Simulation summary

Sc2HfZrRh12 (I4/mmm, No. 139) / r²SCAN / heat of formation -0.71 eV per atom
Ir4CoAl5 (P4/mmm, No. 123) / DFT-LDA (remark: doubtful: it includes the strain energy of another functional's geometry) / heat of formation -0.91 eV per atom
Co4IrPtPd2Si4 (I-42m, No. 121) / r²SCAN / heat of formation -0.38 eV per atom
Ta2Te2Se (Pm, No. 6) / GGA-PBEsol (remark: doubtful: the cell's symmetry or starting geometry may have kept it from a lower structure) / heat of formation -0.43 eV per atom
Cr3Pt5 (Cmmm, No. 65) / DFT-LDA (remark: doubtful: it includes the strain energy of another functional's geometry) / heat of formation -0.01 eV per atom
KNaCu2S2 (Imm2) / PET-MAD-S 1.6+D3(BJ) (machine-learned potential) / heat of formation -0.86 eV per atom
Mg2Co3O8 (C2/m) / r²SCAN / heat of formation -1.72 eV per atom
La3RhZn3SnGe (P-6, No. 174) / r²SCAN / heat of formation -0.71 eV per atom
BaCaPb2Sn4O12 (P4/mmm, No. 123) / r²SCAN / heat of formation -2.00 eV per atom
Pb8Se3S5 (P2/m, No. 10) / GGA-PBEsol / heat of formation -0.54 eV per atom
Y3Pd3Si2Ge (P-62m, No. 189) / PET-OMat-S (machine-learned potential) / heat of formation -0.95 eV per atom
Ti4TaAl5 (P4/mmm, No. 123) / MS-PBEl (remark: doubtful: it includes the strain energy of another functional's geometry) / heat of formation -0.38 eV per atom
AgCu2Al (P4mm, No. 99) / r²SCAN+D3(BJ)+SOC (remark: doubtful: it includes the strain energy of another functional's geometry) / heat of formation -0.05 eV per atom
SnGe4CSi2 (P1) / r²SCAN / heat of formation 0.19 eV per atom
SrCa3Zn (Cm) / AM05 (remark: doubtful: it includes the strain energy of another functional's geometry) / heat of formation 0.01 eV per atom
Ru6Ta3Mo3Ni4 (Fmm2, No. 42) / N12 (remark: doubtful: it includes the strain energy of another functional's geometry) / heat of formation 0.00 eV per atom